Simulation summary

At the r2SCAN+rVV10 level, CaBe2Sb2 [P-3m1] shows a ΔHf of -0.40 eV/atom.
According to DFT (r2SCAN), LuY2BiO7 [Cmcm] has a ΔHf of -2.94 eV/atom.
According to DFT (r2SCAN), a (10-13) slab of WRu3 [P63/mmc] has a work function Φ of 4.46 eV.
At the DFT (r2SCAN) level, GdZr7O15F [P1] shows a mass density of 6.05 g/cc, an energy above the lowest-energy combination of other phases of 36 meV/atom and a crystal binding energy relative to isolated atoms of 7.39 eV/atom.